{"formula": "adsorbate-free Mo(110)", "case": "surface Mo atom (bonded to 10 Mo, and to Cl of the adsorbate; level with the adsorbate-free surface's top heavy atom; one of 3 alike) beside reacted HCl (split into Cl (on Mo) and H (on Mo)), areal coverage of 0.89 per square nanometer", "xc": "RPBE ΔSCF on r2SCAN+rVV10 geometries", "remark": "other products may be lower", "EB(Mo 3d5/2) (EF = 0, calibrated to one experimental line) [eV]": 227.72, "Mo 3d5/2 binding energy shift relative to the substrate peak [eV]": -0.17}